First-principles data

According to PBEsol, Sc2TaNbO8 in I-4, #82 has a density of 6.334 g/cc, a mean nearest-neighbour distance of 1.937 angstrom, a unit-cell edge length a of 4.981 angstrom, a c of 10.39 angstrom, a mean separation ⟨d⟩ between niobium and its 4 closest neighbors of 1.887 angstrom and a mean separation ⟨d⟩ between tantalum and its 4 closest neighbors of 1.902 angstrom.
According to PBEsol, titanium replacing hafnium (next to 5 Hf, 4 Rh and 4 Zr) in ordered Hf1.5Zr0.5Rh in P4mm, #99 (1 out of 12) has a substitution energy E_sub of 0.16 eV.
According to PBEsol, a (100)-oriented CdHg2Te3 surface in I-4m2, #119 (slab thickness = 6.9 Å) has an electron affinity χ of 4.05 eV.
According to vdW-DF-cx, a (110)-oriented KNa2P surface in Fm-3m, #225 (slab thickness = 12.7 Å) has an electron affinity χ of 2.72 eV.
According to HSE06, a (100)-oriented Mg2Rh3In surface in Cmmm, #65 (slab thickness = 11.0 Å) (remark: doubtful: it includes the strain energy of another functional's geometry) has a γ_surf of 1.71 J/m2.
At the SG4 level, a neutral zinc-on-magnesium antisite in Mg2Cu3Zn in P6_3/mmc, #194 (36-atom simulation cell) shows a D(E) averaged from about 0.4 eV below to about 0.4 eV above EF of 0.345 states/eV per atom.
According to HSE06+D3, a sheet of V2O5 in C2/m (2 layers) has a mean nearest-neighbour distance of 1.678 angstrom, a geometric thickness (center to center of the outermost atoms) of 8.764 angstrom and a mean interlayer spacing ⟨d⟩ of 4.599 angstrom.
At the r²SCAN level, a neutral magnesium-on-iridium antisite in MgTaIr2 in P4/mmm, #123 (32-atom simulation cell) shows a mean radial shift ⟨Δr⟩ of the defect's first neighbours (negative if inward) of 0.040 angstrom and a max. displacement of host atoms of 0.099 angstrom.
At the r²SCAN level, Rh6CoPt2 in C2/m shows a magnetization M of 0.51 μB per atom.
At the r²SCAN level, a neutral oxygen interstitial in SrScPd2Al in I-4m2, #119 (relative to the pure elements, supercell of 25 atoms) shows an energy of formation of -3.99 eV.
At the r²SCAN level, germanium replacing aluminum in LaZn2Al2 in I4/mmm, #139 (1 out of 10) shows a substitution energy E_sub of 0.08 eV.
At the MACE-MPA-0 (machine-learned potential) level, a neutral tin vacancy in Pd8AuSn6 in R-3, #148 (relative to the pure elements, supercell of 30 atoms) shows an energy of formation of 2.03 eV.